Calculated properties

compound, symmetry, system, functional, remark, result
the reaction cyclo[CH(O)CHCHCHCHCH]* + O* → cyclo[CCHCH(O)CHCHCH]* + OH* on Rh(211), -, -, harmonic transition-state theory on rev-vdW-DF2, this method missed its lab check on barriers; a lower minimum lies just before the saddle, "log₁₀(k_1/s⁻¹), forward step, per site with θ = 1 for each adsorbed reactant, T = 200 °C 3.5; log₁₀(k_1/s⁻¹), forward step, per site with θ = 1 for each adsorbed reactant, T = 300 °C 5.2; log₁₀(k_1/s⁻¹), forward step, per site with θ = 1 for each adsorbed reactant, T = 400 °C 6.3"
"dehydrated amorphous SiO2 with strained, exposed Si sites and 1.4 free OH/nm²", -, "surface O atom (bonded to H and Si; donating an H bond to O; 2.5 Å below the adsorbate-free surface's top heavy atom) beside reacted EtCOOH (split into C3H5O2 (on Si) and H (on O)), coverage 0.69 per nm²", r2SCAN ΔSCF on r2SCAN+rVV10 geometries, "its lab check passed, but had no case like this; one small patch, and a learned potential made the glass; the surface is metastable, as it has a lower form; other products may be lower", O 1s core-electron binding energy (CEBE) from the adsorbate-free substrate's vacuum level on a scale anchored to one measured line 537.84 eV; E_B(O 1s) − E_B(substrate O 1s) -0.33 eV; initial-state term of ΔE_B(O 1s) relative to the substrate line -0.47 eV; final-state relaxation term in BE(O 1s) − BE(substrate O 1s) 0.14 eV
gas-phase reaction PbBr3 → PbBr2 + Br, -, -, a collision-limit estimate on ωB97M(2)//PBE0-D3(BJ), not checked against measurements, "maximum possible log10 k∞ at 200 °C, k∞ in s⁻¹ 8.1; maximum possible log10 k∞ at 300 °C, k∞ in s⁻¹ 9.5; maximum possible log10 k∞ at 400 °C, k∞ in s⁻¹ 10.5"
β-Ga2O3, C2/m, "C on O's site next to N on O's site, charge +3, on the O site with 3 Ga at 1.84 to 1.94 Å", r²SCAN, -, "O Bader charge (one atom, 3.1 Å from the defect center) -1.28 e; O Bader charge (one atom, 3.4 Å from the defect center) -1.30 e; Ga Bader charge (one atom, 3.4 Å from the defect center) 1.97 e; O Bader charge (one atom, 3.5 Å from the defect center) -1.29 e; Ga Bader charge (one atom, 3.6 Å from the defect center) 1.94 e; O Bader charge (one atom, 3.6 Å from the defect center) -1.29 e"
CH3O adsorbed on Ru(0001) precovered with 1.9 (EtCp) per nm², -, 1.59 nm² cell, optB88-vdW//rev-vdW-DF2, the same calculation in rev-vdW-DF2 missed its lab check on clean surfaces, "ΔE_f (vs. CH4(g), H2O(g), H2(g)) 0.41 eV"
OH-terminated amorphous Al2O3 (7.2 OH nm⁻²), -, "reaction OH* + BuNH2 → C4H10N* + H2O (BuNH2 = butylamine), 1.11 nm² cell", r2SCAN+rVV10, one patch of a glass that a learned potential made; the slab has a lower form, d_TS(H–O) of the bond formed in the reaction 1.13 Å; d_TS(Al–N) of the bond formed in the reaction 1.92 Å; N–H separation at the saddle point for the bond that breaks 1.43 Å; Al–O separation at the saddle point for the bond that breaks 2.08 Å; lower bound on ν_imag of the transition state 522 1/cm; zero-point energy difference between the transition state and the separated reactants -0.05 eV
"mixed H/Cl-terminated Si(100)-(2×1), made from the one-H-per-dimer-atom surface by replacing 5.1 H per nm² with Cl", -, 1.18 nm² cell, r2SCAN+rVV10, -, "mean Bader charge of added Cl bonded to 1 Si -0.76 e; d_Cl-Si (avg.), added Cl bound to 1 Si 2.064 Å"
Pca2₁ Hf0.5Zr0.5O2, -, "clamped to the polar phase's (001) plane at +1% biaxial strain, in its own lowest orientation, one quasi-random Hf16Zr16O64 cell", r2SCAN+rVV10, not checked against measurements, film energy relative to the polar orthorhombic phase (Pca2_1) film -4.6 meV per formula unit
Ge–Si bond oxidation in GeH2(SiH3)-SiH3 (SiGe model cluster) by aqueous ClO⁻, -, "3 further explicit waters, etchant at 1 mol/L, an alternative to the lowest path found, multistep oxidation", ωB97M-V/C-PCM//B3LYP-D4, this method missed its lab check; ωB97M-V's barriers for Ge and SiGe are far above those from measured etch rates, Gibbs free energy of activation ΔG‡ at 25 °C for the greatest climb from the reactants or any previously reached minimum 54.2 kJ mol⁻¹
amorphous SiN:H containing 20 at.% hydrogen (modeled as Si44N62H26), -, "reaction Si-N + HBr → Si-Br + H-N of one molecule with one Si-N bond, at one 1.74 Å bond picked for a low transition state, with the attacked Si bonded to 4 N, and the leaving N to 1 H and 2 Si at angles of 115° and 124° to the bond", r2SCAN on r2SCAN+rVV10 geometries, the same calculation in r2SCAN+rVV10 missed its lab check on reaction energies; the glass is a bond-switching model; the molecule falls apart with no barrier; the attacked bond doesn't fully break; includes a lasting rearrangement of the glass, reaction energy relative to the gas-phase molecule and the pristine glass (negative = exothermic) -0.14 eV
amorphous In-Ga-Zn oxide (In:Ga:Zn = 1:2:1), -, "O atom (bonded to 1 In and 3 Zn; 3.04 Å from the defect) at an O vacancy holding one H (charge -1; as H on metal; the missing O was bonded to 1 In, 2 Ga and 1 Zn; nearest metals Ga at 1.6 Å, In at 1.8 Å, Ga at 2.1 Å, Zn at 2.6 Å and Zn at 3.6 Å)", r²SCAN, "not checked against measurements; a learned potential made the glass; metals trap two of the electrons, and in HSE06 such forms are almost never as stable as charge +1; without the cell's charged background, about 0.2 eV higher per unit of positive charge; with the core hole its sign may differ", initial-state chemical shift of the O 1s binding energy from its mean in the defect-free film -0.40 eV; initial-state O 1s core-level binding energy shift relative to the same atom in the defect-free structure -0.28 eV
Ru(0001) substrate with a pseudomorphic Nb coating, -, 1 monolayer, r2SCAN+rVV10, -, "work function Φ 5.27 eV; closest film–substrate contact to Ru, first film layer 2.82 Å; atoms-in-molecules (AIM) charge per atom of the first layer 0.28 e; magnitude of the Hirshfeld spin moment per top-layer atom 0.00 Bohr magnetons; d-band center of the top layer relative to the Fermi level 0.81 eV"
elemental silver, Fm-3m, substitutional Ta (Ta_Ag), r²SCAN, its electronic state is unsure, "Ω_rel (supercell size: 216 sites) 0.6 Å^3; distance from the point-defect atom to the closest silver atom 2.89 Å; Q_Bader(Ta), defect atom 1.18 e"
low-density amorphous structure of InGaZnO4 at 5.53 grams per cubic centimetre, -, "O atom (bonded to 1 Ga and 2 Zn; 3.55 Å from the defect) at interstitial H (charge +1; as a hydroxyl; nearest metals Ga at 2.3 Å, Zn at 2.6 Å, Zn at 2.9 Å, Zn at 3.6 Å and Zn at 3.6 Å)", r²SCAN, "not checked against measurements; a learned potential made the glass; includes a lasting rearrangement of the glass; without the cell's charged background, about 0.2 eV higher per unit of positive charge; with the core hole its sign may differ", initial-state chemical shift of the O 1s binding energy from its mean in the defect-free film -0.43 eV; initial-state O 1s core-level binding energy shift relative to the same atom in the defect-free structure 0.03 eV
bare (0001)-oriented cobalt surface, -, "ordered monolayer of the phosphonic acid C8H19O3P (R-PO(OH)2 → RPO3H* + ½ H2, R = octyl), 3.81 molecules per nm², 1 per cell", optB88-vdW on rev-vdW-DF2 geometries, not checked against measurements; uncertain by about 0.2 μB, change in the ferromagnetic slab's spin magnetic moment on monolayer formation 0.1 μB per molecule
AlH2(CH3) on the Al-terminated (001) surface of θ-phase CuAl2, -, -, RPBE//rev-vdW-DF2, the same calculation in rev-vdW-DF2 missed its lab check, "E_ads (negative if bound) -1.51 eV; formation energy (reference species: Al(s), CH4(g), H2(g)) 0.04 eV"